Simulation summary

compound & theory & result \\
\hline
cubic YSe (100)/D0a Cu$_{3}$Al (001) interface & r²SCAN+rVV10 & work of separation 1.94 J/m^2; d$_{min}$ (film–substrate) 2.55 angstrom; work function of YSe minus that of Cu$_{3}$Al -2.17 eV \\
junction between Zn$_{0.1875}$Cd$_{0.8125}$S$_{0.0625}$Se$_{0.9375}$ and AlSb$_{0.5}$As$_{0.5}$ (substrate: InP(110)) & HSE06+SOC & VBO (Zn0.1875Cd0.8125S0.0625Se0.9375 relative to AlSb0.5As0.5) -0.927 eV; theoretical band gap of Zn$_{0.1875}$Cd$_{0.8125}$S$_{0.0625}$Se$_{0.9375}$ 1.49 eV; theoretical band gap of AlSb0.5As0.5 1.52 eV \\
Pm-3m TiRu(110) on Fd-3m Ca2Nb2O7(110) & r²SCAN+rVV10 & d$_{min}$ (film–substrate) 1.79 angstrom; interface dipole potential 1.08 eV \\
tetragonal LaCuOS (001)/cubic Ge (100) heterojunction & r²SCAN+rVV10 with HSE06 band edges & VBO (LaCuOS relative to Ge) -0.770 eV; CBO (LaCuOS relative to Ge) 1.42 eV \\